First-principles data

According to rev-vdW-DF2, SiH₄ on the clean W-terminated WC(0001) surface (intact molecule, surface coverage 1.14 nm^-2) (remark: at best metastable, as a reacted form is lower in r2SCAN+rVV10) has a shortest bond from adsorbate Si to surface W of 2.56 Å. At the rev-vdW-DF2 level, SiH₂ on clean W(110) (intact molecule, surface coverage 0.88 nm^-2) (remark: at best metastable, as a reacted form is lower in r2SCAN+rVV10) shows a shortest bond from adsorbate Si to surface W of 2.47 Å. At the rev-vdW-DF2 level, SiFI₂* on Si-terminated t-WSi₂(112) (remark: the surface itself rearranges; some starts fell apart, so it may be short-lived) shows a shortest bond from adsorbate Si to surface W of 2.45 Å, a shortest bond from adsorbate Si to surface Si of 2.79 Å, a shortest bond from adsorbate I to surface Si of 2.72 Å, a F-Si bond length within the adsorbate of 1.62 Å and a longest Si-I bond length within the adsorbate of 2.73 Å.